Q: What does r2SCAN-D4//PBE0-D3(BJ) give for the gas-phase reaction Al(Me-amd)(CH3)2 → Al(CH3NC(CH2)NCH3)(CH3) + CH4 (Me-amd: N,N'-dimethylacetamidinate) (remark: the same calculation in ωB97M-V missed its lab check on main-group barriers)?
A: The ΔH‡ at 298 K for one step is 234.9 kJ/mol.

Task: estimate the r2SCAN+rVV10 result for the reaction O-H* + O-Ta(NMe2)4* → (O)2Ta(NMe2)3* + HNMe2 (later ligand exchange; following O-H* + Ta(NMe2)5 → O-Ta(NMe2)4* + HNMe2; the grafted Ta is bonded to two O of the surface) on amorphous InGaZnO4 with 6.9 OH per nm² (1.16 nm² cell) (remark: one patch of a glass that a learned potential made).
Answer: d(H–N) at the TS (bond formed) 1.50 Å, d(O–H) at the TS (bond cleaved) 1.09 Å, d(Ga–N) at the TS (bond cleaved) 3.51 Å, d(Ta–N) at the TS (bond cleaved) 2.24 Å and lower-bound estimate of the transition structure's imaginary frequency 102 cm⁻¹

Q: What does harmonic transition-state theory on optB88-vdW//rev-vdW-DF2 give for the reaction CH3NH2* → CH3NH* + H* on Co/Si-terminated CoSi(100) (remark: the same calculation in rev-vdW-DF2 missed its lab check on barriers)?
A: The log10 of the forward rate constant in s⁻¹ at 200 °C is 1.6, the log10 of the forward rate constant in s⁻¹ at 300 °C is 3.6, the log10 of the forward rate constant in s⁻¹ at 400 °C is 4.9, the base-10 logarithm of the per-site reverse rate constant in s⁻¹ at 300 °C and unit coverages is 3.4 and the log₁₀ of the surface reaction probability per collision from the gas phase at 300 °C is -1.3.

Task: estimate the rev-vdW-DF2 result for Co/Si-terminated CoSi₂(110) with adsorbed CHCC (remark: this method missed its lab check).
Answer: formation energy relative to CH₄(g) and H₂(g) 4.37 eV

Task: estimate the transition-state theory on optB88-vdW//r2SCAN+rVV10 result for the reaction MoCl5 → MoCl4* + Cl* at a full inhibitor layer of N,N-dimethylaniline (bound by PhNMe2 → C8H10N* + ½ H2; 2.0 per nm²) on bare Mo(110) slab (at a gas pressure of 10 Pa, in a 1.54 nm² simulation cell) (remark: not checked against measurements; the product can fall back, so it assumes a further step that takes 1 s; with estimated vibrations).
Answer: log10 of the site-normalized net reaction rate in s⁻¹ at 250 °C, with competing channels neglected -1.3, log10 of the site-normalized net reaction rate in s⁻¹ at 400 °C, with competing channels neglected -1.0 and log10 of the site-normalized net reaction rate in s⁻¹ at 550 °C, with competing channels neglected -0.9

Q: What does r2SCAN ΔSCF on r2SCAN+rVV10 geometries give for an Al atom (in C2H6Al; bonded to 2 C, and to 2 O of the surface) of the adsorbed product of the step O-H* + AlMe3 → O-AlMe2* + CH4 on hydroxylated α-Al₂O₃(0001) slab carrying 15.3 bridging OH groups per square nanometer of surface (areal coverage of 0.73 per square nanometer) (remark: not checked against measurements; the product may have lower forms)?
A: The aluminum 2p3/2 core-electron binding energy shift (ΔCEBE) from Al bonded to 3 C in an isolated Al(CH₃)₃ molecule is -2.48 eV, the initial-state part of the Al 2p3/2 shift (relative to Al bonded to 3 C in gaseous AlMe3) is -1.46 eV and the final-state (screening) part of the Al 2p3/2 shift (relative to Al bonded to 3 C in gaseous AlMe3) is -1.02 eV.

Task: estimate the HSE06 hybrid DFT result for an arsenic substitutional on silicon neighboring a carbon substitutional on silicon in α-quartz silica (charge 0, spin 1/2, about C1 symmetry, nucleus: O with 1 Si at 1.62 Å and 1 As at 1.73 Å, 1.73 Å from the atom with the most spin, the higher in isotropic coupling's size of 2 such) (remark: this charge is never the stable one).
Answer: smallest-magnitude principal value of the ¹⁷O hyperfine tensor -13.0 MHz, ¹⁷O HFC principal value Aii (second largest in magnitude) -13.1 MHz, ¹⁷O HFC principal value Aii (greatest in magnitude) -38.6 MHz and core correction A1c to the ¹⁷O Fermi-contact hyperfine coupling 6.09 MHz

Q: What does rev-vdW-DF2 give for Ni(CO)2 adsorbed on Al/Ni-terminated NiAl(110) precovered with 5.3 Al(CH3) per nm² (0.94 nm² cell)?
A: The q_Bader(ads) is -1.31 e, the ΔWF on adsorption is 0.46 eV and the harmonic ν_max of the adsorbate is 1984 cm⁻¹.